DFT results

formula & symmetry & system & theory & remark & result \\
\hline
Nb2CSe2 & R-3m & sheet, 3 layers & HSE06+D3(BJ) & - & density of states within about 0.2 eV of the Fermi level 0.193 states/eV per atom \\
MgNi4Ga3 & R-3m & (10-10) surface, 4.7 Å film & r²SCAN & doubtful: the cells may differ in a second way, such as a distortion that only some of them made, so their differences needn't come from the stated change & density of states within about 0.2 eV of the Fermi level 0.578 states/eV per atom \\
Fe-Ga compound Fe$_{5}$Ga & C2/m, No. 12 & (100)-oriented surface, 10.3 Å film & HSE & - & density of states within about 0.2 eV of the Fermi level 0.305 states/eV per atom; spin polarisation near the Fermi level -12.58 %; largest spin moment on one atom 3.135 μB \\
Y-Cu-Zn compound Y$_{3}$CuZn$_{2}$ & P4/mmm, No. 123 & - & r²SCAN & - & density of states within about 0.2 eV of the Fermi level 0.758 states/eV per atom \\
MgLaGa2Al & I-4m2 & (100) surface, 8.6 Å film & GGA-PBEsol & - & density of states within about 0.2 eV of the Fermi level 0.577 states/eV per atom \\
ruthenium metal (Ru) & - & (10$\bar{1}$1)-oriented surface, 4.1 Å film & HSE & - & density of states within about 0.2 eV of the Fermi level 0.866 states/eV per atom \\
(11$\bar{2}$0) ordered InAs$_{0.4}$Sb$_{0.6}$ surface & R$\bar{3}$m, No. 166 & 6.1 Å film & HISS & - & density of states within about 0.2 eV of the Fermi level 0.408 states/eV per atom \\
Ta-Fe-Pt compound Ta$_{4}$FePt & P4/mcc, No. 124 & (101)-oriented surface, 3.9 Å film & HSE & - & density of states within about 0.2 eV of the Fermi level 0.533 states/eV per atom \\